{"compound": "strontium bismuth oxide Sr2Bi2O5", "space_group": "P21/m", "method": "r2SCANh", "total magnetic moment per atom [μ_B/atom]": 0.00}